TaCu2 (space group I4/mmm); PET-OMat-S (machine-learned potential); Debye temperature from elastic constants 293.0 K
Y2CuZn (space group P4/mmm); HSE06 hybrid DFT; Debye temperature from elastic constants 297.8 K
La2Y4SnSiC2 (space group I4/mmm); PET-MAD-S 1.6 (machine-learned potential); Debye temperature from elastic constants 357.0 K
CsIBr2 (space group R-3m); HSE06 hybrid DFT; Debye temperature from elastic constants 87.25 K
VGeSi (space group I4mm); DFT (PBEsol); Debye temperature from elastic constants 622.9 K
In2SnGeS4 (space group P2/m); r2SCAN meta-GGA; Debye temperature from elastic constants 264.5 K
Au2SiS3 (space group Cc); DFT (PBEsol); Debye temperature from elastic constants 167.4 K
Sr2HgAs2 (space group Cmc21); PET-MAD-S 1.6 (machine-learned potential); Debye temperature from elastic constants 210.6 K
Mg3Cd2HgTe6 (space group P3m1); DFT (PBEsol); Debye temperature from elastic constants 159.6 K
Be2HgZnTe4 (space group P3m1); DFT (PBEsol); Debye temperature from elastic constants 220.0 K
Sc3SeTe2 (space group Immm); HSE06 hybrid DFT; Debye temperature from elastic constants 299.9 K
Ba3O2Te (space group P-3m1); DFT (PBEsol); Debye temperature from elastic constants 222.6 K
ZrTiZn (space group I4mm); DFT (PBEsol); Debye temperature from elastic constants 325.4 K
CdBeSe2 (space group I-42d); DFT (PBEsol); Debye temperature from elastic constants 278.9 K
IrPd (space group P4/mmm); vdW-DF; Debye temperature from elastic constants 315.9 K
InZrF5 (space group Imm2); DFT (PBEsol); Debye temperature from elastic constants 194.4 K
CuIr2 (space group P-3m1); HSE06 hybrid DFT; Debye temperature from elastic constants 385.6 K
TiNbAlC (space group P6_3mc); PET-OMAD-S (machine-learned potential); Debye temperature from elastic constants 613.4 K
ZrPd2O6 (space group P-31m); DFT (PBEsol); Debye temperature from elastic constants 544.7 K
In2AlPAs2 (space group Cm); PET-OMAD-S (machine-learned potential); Debye temperature from elastic constants 280.0 K
CaNi3ZnAl (space group P2/m); HISS; Debye temperature from elastic constants 408.0 K
Sr2WCO6 (space group P-1); DFT (PBEsol) (remark: doubtful); Debye temperature from elastic constants 387.5 K
SrSnP2O8 (space group P-3); HISS+SOC; Debye temperature from elastic constants 392.9 K
Ni5ZnAl2 (space group Cmmm); DFT (PBEsol); Debye temperature from elastic constants 521.1 K